First-principles data

With HSE06 (relaxed in HSE06), we obtain for the O2 interstitial in amorphous In-Zn oxide with a cation ratio of In:Zn = 2:1 (at a site beside a void where it rests at charge 0 as a triplet O2 molecule, with O bonded to Zn at 2.18 Å, In at 2.62 Å, and O bonded to In at 2.59 Å) (remark: a learned potential made the glass; not checked against measurements, and a related check on crystals missed; one site in one model) a (0/2-) level's depth below the conduction band minimum of 0.46 eV.
Calculations on hydrogen interstitial (H_i) in a-In-Ga-Zn-O with In:Ga:Zn = 1:1:2 (162-atom cell, configuration 4) with HSE06 hybrid DFT (remark: a learned potential made the glass; not checked against measurements; the RPA puts such levels lower in energy) yield a conduction band minimum minus the (+1/-1) transition level from the lowest formation energy over sites in each charge state (only the hydride included for -1) of -0.90 eV and a CTL (+1/-1) depth from the CBM, most stable site at each charge of -0.45 eV.
Calculations on one Cl atom replacing one O atom in amorphous In-Zn oxide (In:Zn atomic ratio 5:1) (avg. over sites) with HSE06 (relaxed in HSE06) (remark: a learned potential made the glass; not checked against measurements; some sites trap no further electrons; some of its traps are shallow in r2SCAN, and may ionise in a larger cell) yield a (+/-) level's depth below the conduction band minimum of -1.46 eV.
With DD-PBE0, we obtain for interstitial oxygen in amorphous gallium zinc oxide (Ga:Zn = 1:2) (site of a peroxide dumbbell at defect charge 0, one O lying 1.95 Å from Ga and 2.07 and 2.25 Å from two Zn, its partner 2.07 and 2.09 Å from two Zn) (remark: a learned potential made the glass; not checked against measurements, and a related check on crystals missed; one site in one model) a (0/2-) level's depth below the conduction band minimum of 2.05 eV and a (0/2-) level relative to the valence band maximum of 1.93 eV.
With r2SCAN+rVV10 + SOC, we obtain for Au adatom on free-standing monolayer h-BN (remark: the conduction band edge is a weakly bound state; such values missed their lab check) a (+/0) level's depth below the conduction band minimum of 5.40 eV and a (0/-) level's depth below the conduction band minimum of 2.25 eV.
Calculations on self-trapped holes (a peroxide at charge +2) in amorphous In-Ga oxide (In:Ga = 1:2) (mean over sites at the top of the valence band) with HSE06 (relaxed in HSE06) (remark: a learned potential made the glass; not checked against measurements, and a related check on crystals missed) yield a (2+/0) level's depth below the conduction band minimum of 1.79 eV, a (2+/+) level's depth below the conduction band minimum of 1.39 eV, a (+/0) level's depth below the conduction band minimum of 2.19 eV, a (2+/0) level relative to the valence band maximum of 1.18 eV, a (2+/+) level relative to the valence band maximum of 1.57 eV and a (+/0) level relative to the valence band maximum of 0.78 eV.
Calculations on F on O's site in amorphous In-Ga-Zn oxide (In:Ga:Zn = 2:1:3) (at an O site originally bonded to Ga at 1.86 Å, Zn at 1.99 Å, Zn at 2.07 Å, In at 2.24 Å) with r2SCAN meta-GGA (remark: a learned potential made the glass; not checked against measurements; one site in one model) yield a (+/-) level's depth below the conduction band minimum of -0.82 eV.
With r2SCAN meta-GGA, we obtain for interstitial H in amorphous Ga-Zn oxide (Ga:Zn = 1:1) (162-atom sample no. 6) (remark: a learned potential made the glass; not checked against measurements; the RPA puts such levels lower in energy) a conduction band minimum minus the (+1/-1) transition level from the lowest formation energy over sites in each charge state (only the hydride included for -1) of -0.62 eV and a CTL (+1/-1) depth from the CBM, most stable site at each charge of -0.53 eV.
With HSE06 (relaxed in HSE06), we obtain for interstitial oxygen in amorphous indium gallium oxide (In:Ga = 3:1) (peroxide site, bond lengths at q = 0: O–In 2.20 and 2.24 Å on one end, O–Ga 1.89 Å and O–In 2.14 Å on the other) (remark: a learned potential made the glass; not checked against measurements, and a related check on crystals missed; the RPA puts such levels lower in energy; one site in one model) a (0/2-) level's depth below the conduction band minimum of 0.60 eV.
With HSE06 (relaxed in HSE06), we obtain for one Cl atom replacing one O atom in amorphous In-Zn oxide (In:Zn atomic ratio 1:2) (in place of an O atom that had two Zn neighbors at 1.87 and 1.89 Å and one In neighbor at 2.13 Å) (remark: a learned potential made the glass; not checked against measurements; one site in one model; includes a lasting rearrangement of the glass) a (+/-) level's depth below the conduction band minimum of -0.96 eV.
With r2SCAN meta-GGA, we obtain for a-InGaZnO (In:Ga:Zn = 2:2:1) with one O atom replaced by N (O site originally coordinated by Ga (1.89 Å) and two In (2.08 and 2.09 Å)) (remark: a learned potential made the glass; not checked against measurements, and a related check on crystals missed; the RPA puts such levels lower in energy; one site in one model) a (+/-) level's depth below the conduction band minimum of 0.39 eV.
With HSE06 hybrid DFT, we obtain for Cl on O's site in amorphous In-Ga-Zn oxide (In:Ga:Zn = 4:2:3) (at an O site originally bonded to In at 2.07 Å, In at 2.10 Å, In at 2.17 Å) (remark: a learned potential made the glass; not checked against measurements; one site in one model; the ion has left its site, so it's more like an interstitial near a neutral vacancy) a (+/-) level's depth below the conduction band minimum of -0.73 eV.